When zinc on the hafnium site near the interface of a-HfO$_2$ on a-InGaZnO$_4$ (layer: amorphous HfO$_2$, distance from interface 2: 5.5 Å, bonded atoms: 7 O) is calculated with TASK (remark: one site in one model; shallow levels aren't counted), the equilibrium charge state for E$_F$ = E$_{VBM}$ of a-InGaZnO$_4$ is 0.00 e and the stable defect charge for the Fermi level at the bottom of the conduction band of amorphous InGaZnO$_4$ is -2 e.